First-principles data

## cubic MnAuGe (F-43m)
DFT-r2SCAN results
magnetic moment: 1.4 μB/atom

## cubic Pb2Ac2O7 (Fd-3m)
DFT-r2SCAN results
magnetic moment: 0.0 μB/atom